DFT results

1. InBiGaAlSb₄ [I-4], (100) surface plane, 9.6 Å film: MACE-MPA-0 (machine-learned potential) (remark: doubtful: the cell's symmetry or starting geometry may have kept it from a lower structure) E_surf 0.36 J m⁻²
2. GaAlSb₂ [R3m], (11-20) surface plane, 8.8 Å film: LDA calculated minimum direct band gap 1.020 eV